Computed values

Compound  Space group  Case  Method  Remark  Result
Heusler FeCo2Ge  Fm-3m  -  DFT-LDA  -  density of states within about 0.4 eV of the Fermi level 1.201 states/eV per atom; spin polarisation near the Fermi level -66.17 %; largest spin moment on one atom 2.733 μB
Al1 Rh2 Sc3  P4/mmm  neutral Rh vacancy (VRh), 24-atom simulation cell  r²SCAN  -  mean outward shift of the defect site's first shell of neighbours -0.019 Å; largest shift of a host atom 0.073 Å
ordered Cd₀.₂Zn₀.₈S₀.₆Se₀.₄  I-4m2  -  GGA-PBEsol  -  electron effective mass 0.12 electron masses
Ga5 Sn1 Ti4  P4/m  (110) slab, slab thickness = 4.5 Å  HSE  -  work function 3.65 eV
Au1 Cu2 Zn1  -  thin film exposing the (110) face, t_film ≈ 9 Å, surface ∥ parent {101}_tet, Hg replacing the outermost Au  r²SCAN  doubtful  density of states within about 0.2 eV of the Fermi level 0.287 states/eV per atom
Co2 Si2 Yb1  Fmmm  -  r²SCAN  -  density of states within about 0.4 eV of the Fermi level 0.424 states/eV per atom
A15 Nb3Al  Pm-3n  Lu substituting for Nb, 16.7% Lu  PBEsol+DMFT  -  largest lasting moment of a d shell in the paramagnet 0.179 μB; largest instantaneous moment of a d shell 1.772 μB
B4 Ca2 Ir5  Fmmm  -  r²SCAN  -  lattice constant a 5.498 Å; lattice constant b 9.821 Å; lattice constant c 11.27 Å
Cs₂SeCl₆ (cesium hexachloroselenate)  Fm-3m  (110) slab, slab thickness = 14.5 Å  HSE  -  theoretical smallest direct gap 3.622 eV
Fe2 Ge1 P1 Y1  I4mm  (100) slab, slab thickness = 7.7 Å  HSE  doubtful: it includes the strain energy of another functional's geometry  surface energy 0.68 J/m²
ordered Mg₀.₇₅Zn₀.₂₅O  Pm  -  GGA-PBEsol  -  energy of mixing from ZnO and MgO in the R3m structure -7.527 meV/atom
Ti2IrSi2  P4/mbm  -  r²SCAN+rVV10  -  theoretical band gap 0.00 eV
Os2 U1  P6₃/mmc  (10-10) slab, slab thickness = 14.0 Å  GGA-PBEsol  -  work function 4.09 eV
Mo1 Pt2 Si3  Pmc2₁  vanadium substitutional on Mo, 1 in every 4 substituted  HSE  -  density of states within about 0.4 eV of the Fermi level 0.146 states/eV per atom
VRuCoGa  F-43m  -  r²SCAN  -  lattice constant a 5.873 Å; density 9.202 g/cm³; mean distance to the nearest neighbour 2.543 Å; shortest distance between two atoms 2.543 Å
Nb1 Ta6  R-3  neutral Nb vacancy (VNb), 35-atom simulation cell  r²SCAN  -  density of states within about 0.4 eV of the Fermi level 1.239 states/eV per atom
Ba6 F2 N1 O3  C2/m  neutral O vacancy (VO) (site 1 of 2), 36-atom cell, μi = μi(pure element)  r²SCAN  -  formation energy 6.37 eV
Ta2Mo4RuIr  Pmmm  -  optB88-vdW  -  density of states within about 0.4 eV of the Fermi level 1.043 states/eV per atom
ordered Ba₀.₅Sr₀.₅CaSn  Pmn2₁  -  HSE  -  volume 36.8 Å³ per atom
O1-NiO2  P-3m1  -  HSEsol  -  theoretical widest gap near the Fermi level 2.546 eV; theoretical gap between filled and empty levels 2.546 eV
chalcopyrite zinc silicon arsenide  -  Fe substitutional on Si (FeSi), 1 in every 8 substituted  optPBE-vdW  -  net spin moment of the cell 3.999 μB; largest spin moment on one atom 3.012 μB
Ag2 B1 In1 S4  I-4  (100) slab, slab thickness = 11.1 Å  GGA-PBEsol  -  ionization energy 4.88 eV
Bi1 Hf1 Mg1  I4/mmm  Mo substitutional on Hf (MoHf), 1 in every 10 substituted  GGA-PBEsol  -  density of states within about 0.4 eV of the Fermi level 0.445 states/eV per atom
O1 Ti6  Cmmm  -  BEEF-vdW  -  density of states within about 0.2 eV of the Fermi level 0.805 states/eV per atom